First-principles data

Within DFT-PBEsol, Ti2Ag3Al3 in No. 47 is found to have an average DOS within approximately ±0.4 eV of the Fermi level of 0.707 states/eV per atom.
Mn2HfWO8 in No. 65 was studied in DFT-PBEsol (remark: not the ground state; without LO-TO splitting), where its ω_max(Γ) equals 769 cm⁻¹.
Ag incorporated on the Rh sublattice (site 2 of 3) in Sr2MgRh4As3 in No. 21 (1 in 12) was studied in r2SCAN+SOC, where its average DOS within approximately ±0.4 eV of the Fermi level equals 0.551 states/eV per atom.
Sc2In2AlGa2N7 in Cm was studied in TPSS (remark: doubtful), where its hole eff. mass (directional harmonic avg.) equals 0.921 m₀.
Within DFT (LDA), Ti3VAl2N2(11-20) in No. 156 (5.9 Å film) is found to have a vacuum work function of 3.51 eV.
A 2D sheet of TaSn3S8 in No. 12 (2 layers) was studied in optPBE-vdW, where its cleaving energy equals 0.31 J/m^2.
Within AM05, Ru4Ir5Co3 in No. 156 is found to have an average DOS within approximately ±0.4 eV of the Fermi level of 1.094 states/eV per atom, a spin polarization P close to the Fermi level of -1.67 % and a max. atomic spin moment m_s of 1.394 μB.
The (110) surface of Pd5AgZn4 in P4/mmm (8.2 Å film) was studied in DFT-HSE06 (remark: doubtful: it includes the strain energy of another functional's geometry), where its surface formation energy equals 1.26 J/m^2.